DFT results

## tetragonal Ga₄Al₂P₃As₃ (P4̄m2)
GGA-PBEsol results
bulk modulus B: 78 GPa

## monoclinic Sc₄SbTeSe₂ (P2/m)
GGA-PBEsol results
bulk modulus B: 80 GPa

## Zr2Pt2GeSi (R3m)
MACE-MPA-0 (machine-learned potential) results
bulk modulus B: 173 GPa

## monoclinic Hf₄Ti₈BiSb₃ (Cm)
PET-MAD-S 1.6 (machine-learned potential) results
bulk modulus B: 105 GPa

## monoclinic Sb₂OSSe (C2/m)
MACE-MPA-0+D3(BJ) (machine-learned potential) results
bulk modulus B: 31 GPa

## trigonal CsRhSe₂ (P3̄m1)
vdW-DF2 results
bulk modulus B: 44 GPa

## tetragonal La₂Pd₄As₃Te (P4̄m2)
HSE results
bulk modulus B: 107 GPa

## BaMgSeSO8 (R3)
r²SCAN results
bulk modulus B: 55 GPa

## GaFe3N4 (P-43m)
MACE-MPA-0 (machine-learned potential) results
bulk modulus B: 62 GPa

## cubic Fr₂ScAgCl₆ (Fm3̄m)
r²SCAN results
bulk modulus B: 30 GPa

## orthorhombic Ni₆Pd₂Sn₃Sb (Pmm2)
r²SCAN results
bulk modulus B: 140 GPa

## tetragonal Hf₂NiSi₂ (P4/mbm)
HSE results
bulk modulus B: 168 GPa

## MgTaZnSn (P-1)
PET-MAD-S 1.6 (machine-learned potential) results
bulk modulus B: 102 GPa

## orthorhombic In₂AlGa₂As₄Bi (C222₁)
PET-OMat-S (machine-learned potential) results
bulk modulus B: 49 GPa

## Mg2RhAl3 (R-3m)
PET-OMat-S (machine-learned potential) results
bulk modulus B: 96 GPa

## YClBr2 (C2/m)
rVV10 results
bulk modulus B: 12 GPa